Simulation summary

We ran r²SCAN on Zn4SeTe3 [Cmmm] and found that its formation energy is -0.28 eV per atom. When trigonal PNSe [P3_2] is calculated with r²SCAN, the formation energy is -0.01 eV per atom. When monoclinic Ga2SbTe2Se2 [Cm] is calculated with LAK (remark: doubtful: it includes the strain energy of another functional's geometry), the formation energy is -0.29 eV per atom. When MoNi4 [R-3m] is calculated with WC (remark: doubtful: it includes the strain energy of another functional's geometry), the formation energy is 0.13 eV per atom.